Calculated properties

With DFT-r2SCAN, we obtain for MgCd2WO6 (R3) (using the MgZn2WO6 cell parameters) a lowest q = 0 optical phonon frequency ν_opt (minus sign if imaginary) of 57.77 cm⁻¹.

Calculations on AuCu I (uniaxial ε_[110] = +2%, ε_⊥ = 0) with DFT-HSE06 yield a lowest q = 0 optical phonon frequency ν_opt (minus sign if imaginary) of 125.4 cm⁻¹.

With PET-OMat-S (machine-learned potential), we obtain for Nb3MoC2N2 (Pmm2) a lowest q = 0 optical phonon frequency ν_opt (minus sign if imaginary) of -41.32 cm⁻¹.

With DFT-PBEsol, we obtain for LiHfPtGa (F-43m) a lowest q = 0 optical phonon frequency ν_opt (minus sign if imaginary) of 155.7 cm⁻¹, an average ε_∞ of 16.61, a long-wavelength refractive index n_∞ averaged over polarisation directions of 4.076 and a n_e − n_o of 0.000.

With HISS, we obtain for Sc2CoIn (P4/mmm) (-1.5% (100) biaxial strain) a lowest q = 0 optical phonon frequency ν_opt (minus sign if imaginary) of 128.0 cm⁻¹.

With DFT-r2SCAN, we obtain for K2CaCdP2 (P-4m2) a lowest q = 0 optical phonon frequency ν_opt (minus sign if imaginary) of 81.74 cm⁻¹, an average κ_L at room temperature of 1.974 W m-1 K-1, an in-plane (⊥ c) lattice thermal conductivity at room temperature of 2.276 W m-1 K-1, a c-axis phonon thermal conductivity κ_ph at room temperature of 1.370 W m-1 K-1 and a Tr(κ_L)/3 at room temperature with zero isotopic mass variance of 1.991 W m-1 K-1.

With DFT-r2SCAN, we obtain for TaW5 (Cmmm) (-3.6% uniaxial strain along [001], other dimensions held) a lowest q = 0 optical phonon frequency ν_opt (minus sign if imaginary) of 155.5 cm⁻¹.

Calculations on Y3In2Al (P4/mmm) with DFT-PBEsol yield a lowest q = 0 optical phonon frequency ν_opt (minus sign if imaginary) of 69.36 cm⁻¹.

With PET-OMat-S (machine-learned potential), we obtain for GeSb2Se2Te2 (R-3m) a lowest q = 0 optical phonon frequency ν_opt (minus sign if imaginary) of 30.22 cm⁻¹.

With rVV10, we obtain for cubic nitrogen dioxide (Im-3) a lowest q = 0 optical phonon frequency ν_opt (minus sign if imaginary) of 56.25 cm⁻¹.

With DFT-r2SCAN, we obtain for KScIn2Br6 (R3) a lowest q = 0 optical phonon frequency ν_opt (minus sign if imaginary) of 30.08 cm⁻¹, an average ε_∞ of 3.786 and a long-wavelength refractive index n_∞ averaged over polarisation directions of 1.946.

Calculations on galena (lead(II) sulfide) (Fm-3m) (-2% (111) biaxial strain) with WC yield a lowest q = 0 optical phonon frequency ν_opt (minus sign if imaginary) of 89.99 cm⁻¹.

With DFT (LDA), we obtain for CaCl2-type germania (Pnnm) (at 4.5 GPa) a lowest q = 0 optical phonon frequency ν_opt (minus sign if imaginary) of 134.7 cm⁻¹.

Calculations on TaAu (P4/mmm) (using the TaPt cell parameters) with EAM (force field) (remark: doubtful: it relaxed to a cell whose proportions differ from the given one's by over 8%) yield a lowest q = 0 optical phonon frequency ν_opt (minus sign if imaginary) of 78.07 cm⁻¹.

Calculations on W2RhCu (I4/mmm) with DFT-HSE06 yield a lowest q = 0 optical phonon frequency ν_opt (minus sign if imaginary) of 109.2 cm⁻¹.

Calculations on CuNiSn (P42/mmc) with PET-OMat-S (machine-learned potential) yield a lowest q = 0 optical phonon frequency ν_opt (minus sign if imaginary) of 37.22 cm⁻¹.

Calculations on Rb2AgRhH6 (P-3m1) (-4.5% biaxial strain in the (0001) plane, other dimensions held) with DFT-r2SCAN yield a lowest q = 0 optical phonon frequency ν_opt (minus sign if imaginary) of 36.50 cm⁻¹, an average ε_∞ of 3.600, a long-wavelength refractive index n_∞ averaged over polarisation directions of 1.897 and a n_e − n_o of 0.394.

Calculations on HfZr2S4Se2 (P-3m1) with PET-OMat-S+D3(BJ) (machine-learned potential) yield a lowest q = 0 optical phonon frequency ν_opt (minus sign if imaginary) of 24.26 cm⁻¹.

With vdW-DF-cx, we obtain for B2 RhAl (Pm-3m) (-2% uniaxial strain along [110]) a lowest q = 0 optical phonon frequency ν_opt (minus sign if imaginary) of 282.0 cm⁻¹.

Calculations on Zr2PdP3 (P-4m2) with DFT-r2SCAN yield a lowest q = 0 optical phonon frequency ν_opt (minus sign if imaginary) of 67.18 cm⁻¹.

With GAM, we obtain for ordered AlAs0.2Sb0.8 (R3m) (at 6 GPa) a lowest q = 0 optical phonon frequency ν_opt (minus sign if imaginary) of 34.78 cm⁻¹.

With DFT-r2SCAN, we obtain for ScBiO3 (Cc) (-1.5% biaxial strain in the (001) plane) a lowest q = 0 optical phonon frequency ν_opt (minus sign if imaginary) of 48.88 cm⁻¹.

With DFT-HSE06, we obtain for ordered Si0.125Ge0.875 (P-4m2) (uniaxial ε_[110] = -3%, ε_⊥ = 0) a lowest q = 0 optical phonon frequency ν_opt (minus sign if imaginary) of 74.03 cm⁻¹.

Calculations on MgB2GeO6 (R-3) (+3% (11-20) biaxial strain) with DFT-r2SCAN yield a lowest q = 0 optical phonon frequency ν_opt (minus sign if imaginary) of 233.8 cm⁻¹, an average ε_∞ of 3.155 and a long-wavelength refractive index n_∞ averaged over polarisation directions of 1.776.

With PET-MAD-S 1.6 (machine-learned potential), we obtain for NaAgYInI6 (R3) (+2% biaxial strain in the (0001) plane, other dimensions held) a lowest q = 0 optical phonon frequency ν_opt (minus sign if imaginary) of 28.16 cm⁻¹.

With DFT-PBEsol, we obtain for TaCr2SiC4 (P3m1) (at 4.5 GPa) a lowest q = 0 optical phonon frequency ν_opt (minus sign if imaginary) of 82.57 cm⁻¹.

With DFT-PBEsol, we obtain for Ca4PCl5 (C2/m) (using the Ca4PBr5 cell parameters) a lowest q = 0 optical phonon frequency ν_opt (minus sign if imaginary) of 57.63 cm⁻¹, an average ε_∞ of 3.370 and a long-wavelength refractive index n_∞ averaged over polarisation directions of 1.836.

With DFT-HSE06, we obtain for BaMn2NAs (I4mm) (remark: doubtful: it relaxed to a cell whose proportions differ from the given one's by over 8%) a lowest q = 0 optical phonon frequency ν_opt (minus sign if imaginary) of 81.26 cm⁻¹.

With r2SCAN+D3(BJ), we obtain for TeP2O6F2 (P-3) (-1% biaxial strain in the (0001) plane) a lowest q = 0 optical phonon frequency ν_opt (minus sign if imaginary) of -47.25 cm⁻¹.

Calculations on Ca2InCuP2 (P-6m2) (using the Ca2AuCuP2 cell parameters) with DFT-r2SCAN yield a lowest q = 0 optical phonon frequency ν_opt (minus sign if imaginary) of -158.2 cm⁻¹.

Calculations on CuAu-ordered copper indium sulfide (P-4m2) (+1% (100) biaxial strain) with DFT-PBEsol yield a lowest q = 0 optical phonon frequency ν_opt (minus sign if imaginary) of 66.56 cm⁻¹.

Calculations on SnCd4Se5 (I-4) with MACE-MPA-0 (machine-learned potential) yield a lowest q = 0 optical phonon frequency ν_opt (minus sign if imaginary) of 32.57 cm⁻¹.